Simulation summary

| Compound | Space group | Functional | Result |
|---|---|---|---|
| Bi(SeO3)Cl | P212121, No. 19 | BSE on r²SCAN | O K-edge XLD 4.08 Mb; BSE core-exciton binding energy of the first O K-edge peak 1.6 eV |
| bismuth indium sulfide (Bi4In2S9) | P-3c1, No. 165 | r²SCAN+rVV10 | crystallographic density Dx 5.88 g cm⁻³; formation energy with respect to competing phases 69 meV/atom; crystal binding energy relative to isolated atoms 3.37 eV atom⁻¹ |
| orthorhombic trizirconium tetranitride | - | r²SCAN | electronic dielectric permittivity εel (r2SCAN meta-GGA) 9.64 |
| Mn-Fe-Al compound Mn2Fe5Al | I4/mmm, No. 139 | r²SCAN | maximum on-site magnetic moment 3.53 Bohr magnetons; magnetization 1.45 T; absolute spin polarisation at the Fermi level 45 %; energy of the lowest non-ferromagnetic order relative to the ferromagnetic state -69 meV per magnetic atom |